DFT results

According to r²SCAN, InAl₂N₃ (No. 44) (-0.5% biaxial strain in the (010) plane) has a cell volume per atom of 11.8 Å³/atom.
At the PBEsol level, AuIn₂Ga (No. 160) shows a C13 of 48.05 GPa, a C33 of 73.76 GPa, a C44 of 8.72 GPa, a direction-averaged Drude plasma frequency of 7.380 eV, a ħω_p,ab of 7.120 eV and a Drude plasma energy ħω_p along the c axis of 7.874 eV.